Calculated properties

Within r2SCAN meta-GGA, Rh$_{3}$MgSr$_{2}$As$_{4}$ (P$\bar{4}$m2) is found to have an unscreened intraband plasma energy of 4.00 eV, a smallest principal Drude plasma energy ħω_p of 2.27 eV, a position of the lowest plasmon resonance of 15.82 eV, a negative of the ratio of the real to the imaginary part of the permittivity at 633 nm of 0.69, a solar absorptance of an opaque sample of 43 % and a daylight transmission at 10 nm thickness of 55 %.

PdGe$_{4}$ (P4/nbm) was studied in r²SCAN+rVV10, where its unscreened intraband plasma energy equals 6.09 eV, its smallest principal Drude plasma energy ħω_p equals 5.83 eV, its position of the lowest plasmon resonance equals 17.69 eV, its negative of the ratio of the real to the imaginary part of the permittivity at 633 nm equals 0.40, its solar absorptance of an opaque sample equals 28 % and its daylight transmission at 10 nm thickness equals 13 %.

Co$_{2}$Sc$_{2}$Si$_{2}$C (C2/m) was studied in r2SCAN meta-GGA, where its unscreened intraband plasma energy equals 3.14 eV, its smallest principal Drude plasma energy ħω_p equals 2.50 eV, its position of the lowest plasmon resonance equals 17.88 eV, its solar absorptance of an opaque sample equals 48 %, its daylight transmission at 10 nm thickness equals 30 % and its hyperbolic bandwidth equals 0.00 eV.

Within r2SCAN meta-GGA, BaPdPtAl2 (P4/nmm) is found to have an unscreened intraband plasma energy of 4.57 eV, a smallest principal Drude plasma energy ħω_p of 3.01 eV, a position of the lowest plasmon resonance of 12.01 eV, a negative of the ratio of the real to the imaginary part of the permittivity at 633 nm of 0.72, a solar absorptance of an opaque sample of 34 % and a daylight transmission at 10 nm thickness of 36 %.

Within r²SCAN+rVV10, GaIrBa$_{2}$ (R3m) is found to have an unscreened intraband plasma energy of 2.64 eV, a smallest principal Drude plasma energy ħω_p of 1.77 eV, a position of the lowest plasmon resonance of 9.09 eV, a negative of the ratio of the real to the imaginary part of the permittivity at 633 nm of 0.01, a solar absorptance of an opaque sample of 50 % and a daylight transmission at 10 nm thickness of 36 %.

Within r2SCAN meta-GGA, Pt$_{2}$HfSc$_{2}$ (P4/mbm) is found to have an unscreened intraband plasma energy of 3.00 eV, a smallest principal Drude plasma energy ħω_p of 2.83 eV, a position of the lowest plasmon resonance of 11.80 eV, a negative of the ratio of the real to the imaginary part of the permittivity at 633 nm of 0.36, a solar absorptance of an opaque sample of 40 % and a daylight transmission at 10 nm thickness of 26 %.

Within r2SCAN meta-GGA, Ag2Au6Sn (C2/m) is found to have an unscreened intraband plasma energy of 6.40 eV, a smallest principal Drude plasma energy ħω_p of 5.82 eV, a negative of the ratio of the real to the imaginary part of the permittivity at 633 nm of 1.4, a solar absorptance of an opaque sample of 24 %, a daylight transmission at 10 nm thickness of 33 % and a hyperbolic bandwidth of 0.00 eV.

Within r2SCAN meta-GGA, Ca3Ag8Bi (R3m) is found to have an unscreened intraband plasma energy of 2.97 eV, a smallest principal Drude plasma energy ħω_p of 2.62 eV, a position of the lowest plasmon resonance of 9.13 eV, a negative of the ratio of the real to the imaginary part of the permittivity at 633 nm of 0.69, a solar absorptance of an opaque sample of 33 % and a daylight transmission at 10 nm thickness of 32 %.

Within r2SCAN meta-GGA, Zr5AgSn3 (P63/mcm) is found to have an unscreened intraband plasma energy of 2.58 eV, a smallest principal Drude plasma energy ħω_p of 1.55 eV, a position of the lowest plasmon resonance of 16.09 eV, a solar absorptance of an opaque sample of 47 %, a daylight transmission at 10 nm thickness of 27 % and a hyperbolic bandwidth of 0.00 eV.

Within r²SCAN+U, SnFeSr$_{2}$O$_{6}$ (P4/mmm) is found to have an unscreened intraband plasma energy of 2.39 eV, a smallest principal Drude plasma energy ħω_p of 2.14 eV, a position of the lowest plasmon resonance of 1.23 eV, an onset of interband transitions of 0.92 eV, an energy width of the transparent range above the plasmon of 0.37 eV and a solar absorptance of an opaque sample of 79 %.

Within r2SCAN meta-GGA, Cr$_{3}$V$_{2}$Ge (P6$_{3}$/mmc) is found to have an unscreened intraband plasma energy of 2.51 eV, a position of the lowest plasmon resonance of 21.00 eV, a solar absorptance of an opaque sample of 37 %, a daylight transmission at 10 nm thickness of 13 %, a hyperbolic bandwidth of 0.00 eV and an avg. Im ε$_{inter}$ for λ from 800 to 2500 nm of 56.

Within r2SCAN meta-GGA, AlPd$_{5}$Sb (P4/mmm) is found to have an unscreened intraband plasma energy of 4.40 eV, a smallest principal Drude plasma energy ħω_p of 4.30 eV, a negative of the ratio of the real to the imaginary part of the permittivity at 633 nm of 0.48, a solar absorptance of an opaque sample of 35 %, a daylight transmission at 10 nm thickness of 29 % and a hyperbolic bandwidth of 0.00 eV.